First-principles data

| Crystal | System | Theory | IP [eV] |
|---|---|---|---|
| chromium(III) oxychloride | 2D slab, uniaxial strain εyy = -0.5%, y in-plane and ⊥ shortest lattice vector | r2SCAN | 6.46 |